DFT results

When ZrTiCu in P4/mmm is calculated with SevenNet-l3i5 (machine-learned potential), the elastic modulus C44 is 47.79 GPa, the ν_VRH is 0.368, the speed of sound (longitudinal, polycrystalline) is 5.039 km s⁻¹, the polycrystalline shear wave velocity is 2.300 km s⁻¹ and the Debye temperature from elastic constants is 297.4 K.
When LaZrCo2Sn2 in P-3m1 is calculated with MACE-MPA-0 (machine-learned potential), the elastic modulus C44 is 72.92 GPa, the ν_VRH is 0.257, the speed of sound (longitudinal, polycrystalline) is 5.003 km s⁻¹, the polycrystalline shear wave velocity is 2.861 km s⁻¹ and the Debye temperature from elastic constants is 341.0 K.